| crystal | space group | system | theory | result |
|---|---|---|---|---|
| cubic BaO3V | - | - | r2SCAN | crystallographic density Dx 6.44 g cm⁻³; energy relative to competing phases 77 meV per atom; E_coh 6.00 eV per atom; total DOS at the Fermi energy 0.30 per eV per atom |
| Be2I2Se | I-4m2, tetragonal | - | vdW-DF-cx | calculated energy gap 2.5 eV |
| GeIrTh | Pnma, orthorhombic | compare: mixture | LDA | calculated LDA band gap 0.00 eV |
| CrO8SbV2 | C2/m, monoclinic | - | r2SCAN+U | formation enthalpy -2.2 eV per atom |